Simulation summary

## Pb3ZnS2Se2 (space group R3m), on the lattice of Pb3CdS2Se2
GGA-PBEsol results
lowest optical phonon frequency at Γ (imaginary shown as negative): -39.12 cm^-1

## CaPb2SnTe4 (space group P4/mmm), +1.2% biaxial strain in the (001) plane
r²SCAN results
strain along the (001) plane normal: -0.175 %

## HfRuVSi2 (space group I-4m2)
r²SCAN results
remark: doubtful
volume per atom: 15.4 Å^3/atom

## BaNiO3 (space group P63mc), +3% uniaxial strain along [11-20]
HSE results
calculated lowest direct bandgap: 3.249 eV

## HfAg5 (space group P4/mmm)
HSE results
calculated band-gap energy: 0.00 eV

## Cs4K2Rb2SeS3 (space group Fmm2)
r²SCAN results
remark: doubtful
directionally averaged hole effective mass (harmonic mean): 2.408 m₀

## Ba2CaB2Se4O2 (space group P-1)
r²SCAN results
K_0: 34 GPa

## Zr2CoNi (space group P21/m)
SCAN+rVV10 results
mean density of states in a window of roughly ±0.2 eV centred on E_F: 0.812 states/eV per atom